We ran r²SCAN on GaRhNiLaSb (P4/nmm) and found that its interband ε2 (3 eV) is 11 and its interband ε2 (5 eV) is 8.4.
When ScCu6Al6 (Immm) is calculated with r²SCAN, the interband ε2 (3 eV) is 17 and the interband ε2 (5 eV) is 7.7.
We ran r2SCAN+rVV10 on Ag$_3$CuBa$_2$Sb$_4$ (P$\bar{4}$m2) and found that its interband ε2 (0.5 eV) is 27, its interband ε2 (0.75 eV) is 18, its interband ε2 (1 eV) is 7.9, its interband ε2 (1.25 eV) is 4.5, its interband ε2 (1.5 eV) is 3.3 and its interband ε2 (2 eV) is 10.
We ran r²SCAN on ZnSrSi (P$\bar{6}$m2) and found that its interband ε2 (3 eV) is 8.6 and its interband ε2 (5 eV) is 6.2.
When Co₂P₂Sm (I4/mmm, No. 139) is calculated with r²SCAN, the interband ε2 (3 eV) is 10 and the interband ε2 (5 eV) is 9.7.
When Cu$_4$Hf$_2$ScSi$_4$ (Immm) is calculated with r²SCAN, the interband ε2 (3 eV) is 19 and the interband ε2 (5 eV) is 11.
We ran r²SCAN on Al$_5$Ag$_{12}$Ca$_2$ (R$\bar{3}$m) and found that its interband ε2 (3 eV) is 6.8 and its interband ε2 (5 eV) is 4.5.
We ran r²SCAN on InPtSc (Pnma) and found that its interband ε2 (3 eV) is 11 and its interband ε2 (5 eV) is 8.8.
When SnY$_3$Te$_2$ (C2/c) is calculated with r2SCAN+rVV10, the interband ε2 (0.5 eV) is 5.6, the interband ε2 (0.75 eV) is 2.2, the interband ε2 (1 eV) is 2.6, the interband ε2 (1.25 eV) is 5.3, the interband ε2 (1.5 eV) is 8.3 and the interband ε2 (2 eV) is 9.6.
When Ag2In8Ga3 (Cmmm) is calculated with r²SCAN, the interband ε2 (3 eV) is 6.9 and the interband ε2 (5 eV) is 1.5.
We ran r²SCAN on In$_4$Pd$_5$Hf (P4/mmm) and found that its interband ε2 (0.5 eV) is 63, its interband ε2 (0.75 eV) is 40, its interband ε2 (1 eV) is 35, its interband ε2 (1.25 eV) is 24, its interband ε2 (1.5 eV) is 20 and its interband ε2 (2 eV) is 10.
When fcc Gd is calculated with r²SCAN, the interband ε2 (0.5 eV) is 32, the interband ε2 (0.75 eV) is 24, the interband ε2 (1 eV) is 21, the interband ε2 (1.25 eV) is 24, the interband ε2 (1.5 eV) is 18 and the interband ε2 (2 eV) is 14.
When AgNiLaGe$_2$ (I$\bar{4}$m2) is calculated with r²SCAN, the interband ε2 (0.5 eV) is 25, the interband ε2 (0.75 eV) is 27, the interband ε2 (1 eV) is 17, the interband ε2 (1.25 eV) is 12, the interband ε2 (1.5 eV) is 13 and the interband ε2 (2 eV) is 14.
When Ca3Au4Ga4 (Immm) is calculated with r²SCAN, the interband ε2 (3 eV) is 3.9 and the interband ε2 (5 eV) is 6.5.
We ran r2SCAN+rVV10 on Ba$_3$Sb$_2$F (Cmcm) and found that its interband ε2 (0.5 eV) is 4.5, its interband ε2 (0.75 eV) is 4.3, its interband ε2 (1 eV) is 5.1, its interband ε2 (1.25 eV) is 2.8, its interband ε2 (1.5 eV) is 2.4 and its interband ε2 (2 eV) is 3.0.
We ran r²SCAN on SnInYLa (Amm2) and found that its interband ε2 (0.5 eV) is 24, its interband ε2 (0.75 eV) is 18, its interband ε2 (1 eV) is 15, its interband ε2 (1.25 eV) is 13, its interband ε2 (1.5 eV) is 14 and its interband ε2 (2 eV) is 18.